α-Al2O3(0001) originally bare, then O → 2 F substitution at 0.7 per nm², recoil ejection of AlF from the surface, single trajectory, 15.34 eV kick to the whole AlF group along the outward normal (2 Al-O and 1 Al-F surface bonds, Al 1.63 Å below the topmost atom), 1.37 nm² surface cell at 0 K / r²SCAN molecular dynamics / largest displacement in the slab (as the AlF comes clear) 0.51 Å